Calculated properties

Within optB88-vdW//rev-vdW-DF2, Al(CH3CH(CH2)CH3)2(Me-amd)/NiAl(110) (Al/Ni-terminated) (Me-amd: N,N'-dimethylacetamidinate) (remark: the same calculation in rev-vdW-DF2 missed its lab check on binding energies) is found to have a harmonic ΔG_ads at 200 °C, 10 Pa of 0.01 eV and a harmonic ΔG_ads at 300 °C, 10 Pa of 0.35 eV.